Calculated properties

VP$_2$S$_6$ in P1, triclinic by r²SCAN+rVV10 → electron band mass 2.00 m₀
ordered Rb$_{2.5}$Li$_{0.5}$Sb in P6$_3$/mmc, hexagonal by r²SCAN+rVV10 → electron band mass 0.20 m₀